{"compound": "*MoO2Br2 → *MoO2Br + *Br on NH*-precovered Mo(110), 10.7 NH* nm⁻²", "system": "1.12 nm² cell", "method": "r2SCAN+rVV10//rev-vdW-DF2", "remark": "the same calculation in rev-vdW-DF2 missed its lab check on clean surfaces' barriers; the barrier may be far too high, as the path may not begin at the reactant's lowest pose; the saddle has no imaginary mode on a rigid slab; the layer rearranges into a higher form than its reference, and a lower one may exist", "apparent activation energy relative to the gas-phase reactant [eV]": -2.40, "transition-state destabilization relative to the clean surface, both energies referenced to the gas (positive = less stable) [eV]": 3.34}